Formula & Symmetry & Case & Method & Volume per atom [A^3/atom] \\
\hline
ordered In$_{0.5}$Al$_{0.5}$GaS$_3$ & Cm & uniaxial strain ε = +0.75% along [010] & PET-OMat-S (machine-learned potential) & 20.9 \\
Gd2SeP & R-3m & +1.5% biaxial strain in the (0001) plane & PET-OMat-S (machine-learned potential) & 24.7 \\
ordered Hf$_{0.5}$Zr$_{0.5}$O$_{2}$ & P2$_{1}$/m & - & PBEsol & 11.0 \\
Sn$_{3}$Se$_{2}$Te & I4/mmm & (100) plane strained biaxially by -2% & PBEsol & 27.3 \\
barium strontium tin selenide BaSrSn$_{2}$Se$_{6}$ & Imm2 & - & AM05 & 29.4 \\
strontium titanium tin oxide Sr$_{2}$TiSnO$_{6}$ & P4mm & (001) plane strained biaxially by +1.5% & LDA & 12.5 \\
ordered PbS$_{0.5}$Se$_{0.5}$ & R$\bar{3}$m & (0001) plane strained biaxially by -1.5% & PET-MAD-S 1.6 (machine-learned potential) & 27.8 \\
ordered Hf$_{0.25}$Zr$_{0.75}$O$_{2}$ & P$\bar{4}$2m & (001) plane strained biaxially by -1% & LDA & 10.6 \\
indium hafnium oxide In$_{2}$Hf$_{2}$O$_{7}$ & C2/m & - & PBEsol & 15.0 \\
CdIn$_{2}$GeO$_{6}$ & P$\bar{6}$m2 & pressurized to 8 GPa & PBE & 12.8 \\
Nb-Mo-Co compound Nb$_{3}$MoCo$_{12}$ & P4/mmm & - & PET-OMat-S (machine-learned potential) & 11.9 \\
MgZnNF & P$\bar{6}$m2 & (0001) plane strained biaxially by -2% & SevenNet-0 (machine-learned potential) & 12.2 \\